We ran r2SCAN+rVV10 on the band of the rock of CH3 bonded to O (mixed with the bend of OH bonded to Si; 7 modes per cell) at the reacting site before the step O-H* + O-Hf(OMe)3* → (O)2Hf(OMe)2* + MeOH (earlier: Hf(OMe)4 monomer binds at O-H and loses OMe as MeOH) on OH-terminated amorphous SiO₂ (4.1 OH nm⁻²) (supercell cross-section 1.5 nm²) (remark: not checked against measurements; one small patch, and a learned potential made the glass) and found that its infrared intensity (per cell, field normal to the surface) is 190 km/mol.